Simulation summary

Mg$_3$Sb$_2$ (No. 164) / RPBE / cell parameter a 4.642 Å / unit-cell edge length c 7.336 Å [experiment: a = 4.54, c = 7.23 Å (trigonal)]